Compound; Space group; Case; measured; Theory; Remark; Result
TaRu2Al; P4/mmm, No. 123; Al-site Ge, 12.5% Ge doping; -; GGA-PBE; doubtful; density of states within about 0.4 eV of the Fermi level 0.345 states/eV per atom
(10-10)-oriented AuCu3Sn4 surface; P-3m1, No. 164; film thickness 3.6 Å; -; GGA-PBEsol; doubtful; density of states within about 0.2 eV of the Fermi level 0.445 states/eV per atom
In6Te3Se2S; -; nanosheet; -; GGA-PBEsol; doubtful; ionization energy 5.64 eV
PdNiGaAs; Pmn2_1, No. 31; -; -; DFT-LDA; -; density of states within about 0.2 eV of the Fermi level 0.323 states/eV per atom
(11-20)-oriented SnGe2Se3 surface; P3m1, No. 156; film thickness 4.0 Å; -; AM05; -; electron affinity 3.69 eV
Y2LuScO6; R3; -; -; SevenNet-l3i5 (machine-learned potential); -; "shear modulus (Hill average) 66.15 GPa; Young's modulus (Hill average) 167.6 GPa; elastic constant C11 253.7 GPa; elastic constant C12 101.2 GPa; elastic constant C13 58.58 GPa; elastic constant C33 169.1 GPa"
(100)-oriented W2Ga5 surface; P4/mbm, No. 127; film thickness 9.1 Å; -; r²SCAN+rVV10; -; density of states within about 0.2 eV of the Fermi level 0.450 states/eV per atom
(11-20)-oriented wurtzite aluminum nitride surface; P6_3mc, No. 186; film thickness 9.3 Å; AlN (P63mc): ionisation energy = 9.5 eV (air-exposed epitaxial film, unchanged after sputter and anneal, synchrotron ARUPS); GGA-PBE; -; ionization energy 5.84 eV
(111)-oriented diamond cubic silicon surface; -; H-terminated 15.7 Å slab; -; GGA-PBE; -; ionization energy 4.79 eV
HfSnTe3S; Pm, No. 6; -; -; DFT-LDA; -; "density of states within about 0.4 eV of the Fermi level 0.362 states/eV per atom; energy of mixing from HfSnS4 and HfSnTe4 in the P2/m structure -21.96 meV/atom"
(11-20)-oriented Ag2Cu2Al surface; R3m, No. 160; film thickness 7.0 Å; -; r²SCAN; -; work function 4.27 eV
NaBiSSe; Pmn2_1, No. 31; -; -; GGA-PBEsol; -; computed smallest direct gap 0.813 eV